DFT results

At the DFT-HSE06 level, Ag1 Ba1 In1 P2 in C2/m shows a formation energy of -0.56 eV/atom.
At the DFT-r2SCAN level, Au3 Ga2 Pd3 Sr2 in C2/m shows a formation energy of -0.65 eV/atom.
According to DFT-HSE06, In2 O4 Pb1 in Fd-3m has a formation energy of -1.45 eV/atom.
At the DFT-PBEsol level, cadmium(II) sulfide (CdS) in R3m shows a formation energy of -0.65 eV/atom. Measurements on CdS (α (hexagonal), P63mc) find a formation enthalpy of -162 kJ/mol (298 K).
At the DFT (LDA) level, Cu1 Ga5 Ti4 in P4/m (remark: doubtful: it includes the strain energy of another functional's geometry) shows a formation energy of -0.47 eV/atom.
At the DFT-r2SCAN level, Cu3 Ta2 Ti2 in P3m1 shows a formation energy of -0.02 eV/atom.
According to MS-B86bl, Ba4 F14 Zn3 in P-62m (remark: doubtful: it includes the strain energy of another functional's geometry) has a formation energy of -3.05 eV/atom.
According to r2SCAN+SOC, Cu3 Zr1 in P63/mmc has a formation energy of -0.08 eV/atom.
According to DFT-HSE06, C3 Hf4 Lu2 N3 in P2/m (remark: doubtful: it includes the strain energy of another functional's geometry) has a formation energy of -1.48 eV/atom.
At the r2SCAN+rVV10 level, TiMo2NbSe8 in Pmm2 shows a formation energy of -0.87 eV/atom.
According to r2SCAN+rVV10, Mn1 Nb2 Ta2 in I4/mmm has a formation energy of -0.02 eV/atom.
According to rSCAN, In3GaAs4 in Pm-3m (remark: doubtful: it includes the strain energy of another functional's geometry) has a formation energy of -0.09 eV/atom.
According to DFT-r2SCAN, Ta4AlS8 in F-43m has a formation energy of -1.24 eV/atom.
At the DFT-HSE06 level, Ga3Al2P3Sb2 in R3m (remark: doubtful: it includes the strain energy of another functional's geometry) shows a formation energy of -0.38 eV/atom.
At the r2SCAN+SOC level, B2 Ca1 Pt8 Sr1 in P6/mmm shows a formation energy of -0.69 eV/atom.
According to PBEsol+D3, chalcopyrite ZnGeAs2 in I-42d has a formation energy of -0.14 eV/atom. As measured, it has a formation enthalpy of -73.2 kJ/mol.